According to rev-vdW-DF2, Sb2TeSe2 (space group C2/m, no. 12) has a total magnetic moment per atom of 0.00 μB per atom.
At the r²SCAN level, 6H-Ba3GdRu2O9 shows a bulk elastic modulus of 126 GPa.
At the r²SCAN+U level, Cu5V2O10 (space group P-1, no. 2) shows a ΔH_f of -1.44 eV/atom.
According to r²SCAN, NiPdSi2 (space group Pmc21) has a shear modulus of 77 GPa and a Young modulus of 202 GPa.
According to HSE, arsenopyrite FeAsS has a calculated E_g (direct) of 1.65 eV. When FeAsS (P21/c) is measured, the band gap is 0.78 eV.
According to r²SCAN+U, Fe32O35 (space group P1, no. 1) has a largest atom-resolved magnetic moment of 3.90 μ_B, a spontaneous magnetization of 0.00 T and an energy of the lowest non-ferromagnetic order relative to the ferromagnetic state of -61 meV per magnetic atom.
According to r²SCAN, FeSb2O6 (space group P42/mnm) has a shear modulus of 97 GPa and a Young modulus of 250 GPa.
At the HSE level, CsMgBr3 (space group P6_3/mmc, no. 194) shows a calculated E_g (direct) of 5.47 eV.
According to r²SCAN, Mn2Pd4InSb (space group R-3m, no. 166) has a density ρ of 9.78 g/cc, an energy relative to competing phases of 22 meV per atom, an E_coh of 3.99 eV/atom and a D(E_F) of 0.37 per eV per atom.
According to r²SCAN+rVV10, Cd4ZnTe5 (11-26) (space group R3m, no. 160) has a surface energy σ of 0.51 J/m².
According to r²SCAN, YReFe11 (011) (space group Imm2, no. 44) has a surface energy σ of 2.13 J/m².
At the r²SCAN+U, at 300 K with vibrations level, MnSiF6 (space group R-3, no. 148) shows a finite-temperature volume V at room temperature (r²SCAN+U, vibrations included) of 12.28 Å^3/atom.